Computed values

formula, system, method, remark, activation barrier relative to the adsorbed reactant [eV]
the reaction Ru(acac)(CO)2* → Ru(acac)(CO)* + CO* on Ru(0001), acac: acetylacetonate, r²SCAN+rVV10//rev-vdW-DF2, the same calculation in rev-vdW-DF2 missed its lab check, 0.37